Simulation summary

Task: estimate the LDA result for Pd3CuZn2 in P4/mmm.
Answer: D(E) averaged from about 0.4 eV below to about 0.4 eV above EF 0.284 states/eV per atom